DFT results

crystal, symmetry, theory, occupation n_3d per V atom, VBM-referenced center of mass of the occupied V 3d partial DOS [eV], occupation n_2p per O atom, VBM-referenced center of mass of the occupied O 2p partial DOS [eV], occupation n_2p per F atom, VBM-referenced center of mass of the occupied F 2p partial DOS [eV]
triclinic V₂O₃F₃, P1, r²SCAN+U, 2.8, -4.09, 4.6, -3.45, 5.6, -4.77